Simulation summary

Q: What does transition-state theory on rev-vdW-DF2//r²SCAN+rVV10 (no better than guessing on published processes) give for the initial uptake of trimethylaluminium after the inhibitor acetic acid (100 Pa; a layer with a one-molecule gap in each cell wherever it stays) on bare Cu(111) versus amorphous Al2O3 with 7.2 OH per nm² (precursor at 10 Pa) (remark: this method missed its lab check on sticking probabilities; first steps on ideal surfaces, not a film's selectivity; one patch of a glass that a learned potential made; the limits are for a further step that takes 1 s or no time; the slab has a lower form; this approach missed its lab check on selectivity; uptake on Al2O3 is rough; uptake on Cu(111) is rough)?
A: The lower limit of log_10[R_uptake(Cu(111))/R_uptake(Al2O3)] at 350 °C is -2.4 and the upper bound of log_10(r_Cu(111)/r_Al2O3), r = uptake rate, at 350 °C is 3.7.